Calculated properties

Formula	Space group	Theory	Lattice thermal conductivity estimated with the Slack equation at 300 K [W/(m K)]
ZnAl31As31Po	R3m	Slack's formula on r²SCAN's elastic constants	2.6
LiCaLaWO6	Pc	Slack's formula on r²SCAN's elastic constants	4.0
triclinic LiCa₂IBr₂ClF	No. 2	Slack's formula on r²SCAN+rVV10's elastic constants	0.2
KTl3Zn2B4O10	P-1	Slack's formula on r²SCAN's elastic constants	0.1